Simulation summary

- a-SiCN:H (39 at.% H, Si36N22C28H54), reaction Si-CH3 + HBr → Si-Br + CH4 of one molecule with one Si-CH3 bond, local environment of one bond selected as typical: 1.87 Å long, 1 H and 3 C on the attacked Si, 3 H and 1 Si on the outgoing C, whose other bonds lie at 105°, 113° and 114° to it: rev-vdW-DF2 on r2SCAN+rVV10 geometries (remark: not checked against measurements; the glass is a bond-switching model) reactant complex energy with respect to the isolated molecule and the empty glass -0.09 eV